First-principles data

the study of a defect (r2SCAN, against HSE06's band edges) predicts that the S interstitial in tetragonal ZnIn2SnSb4 in I-42m has a defect formation enthalpy at mid-gap E_F under the growth conditions most favourable to the defect of 2.26 eV and a midgap interstitial formation energy E_form relative to the elemental phase of 0.70 eV.
DFT-r2SCAN gives tetragonal CuMg2InS4 in I-42m a shallow-donor binding energy in the hydrogenic effective-mass approximation of 54.6 meV, an a_B* of a hydrogen-like donor of 16.6 Å and a static relative permittivity ε_r screening a point charge of 7.9.